At the LAK level, hexagonal Ca$_{2}$SbH (P$\bar{6}$m2) (at p = 6 GPa) shows a volume of 30.0 Å³ per atom. According to r2SCAN+rVV10, monoclinic ordered HfS$_{0.25}$Se$_{1.25}$Te$_{0.5}$ (Pm) has a density of states within about 0.4 eV of the Fermi level of 0.290 states/eV per atom.